DFT results

Calculations on the reaction HfCl4 → HfCl3* + Cl* at a full inhibitor layer of hexanethiol (bound by HexSH → C6H13S* + ½ H2; 6.1 per nm²) on clean W(110) surface (1.48 nm² supercell, gas pressure 10 Pa) with transition-state theory on r²SCAN+rVV10 (remark: not checked against measurements; a higher saddle may lie on the way; from a constrained structure, not a true saddle; the inhibitors move aside, over an unknown barrier; the top may be a constrained point on the way into the layer; with estimated vibrations) yield a log10 of the prefactor of the reaction from the adsorbed state in s⁻¹ (250 °C) of 11.3. With transition-state theory on ωB97M-V//r²SCAN+rVV10, we obtain for the reaction Si-H* + Si3H8 → Si-SiH3* + SiH3(SiH3) on H-terminated Si(110) (one H per top-layer Si atom) (1.25 nm² supercell, gas pressure 10 Pa) (remark: r2SCAN+rVV10 missed its lab check on sticking probabilities) a Arrhenius activation energy of the reaction from the adsorbed state (250 °C) of 2.73 eV, a log10 of the rate constant of the reaction from the adsorbed state in s⁻¹ (250 °C) of -14.7, a log10 of the reverse rate constant in s⁻¹ (250 °C) of -15.0 and a log10 of the reaction probability per collision (250 °C) of -27.7.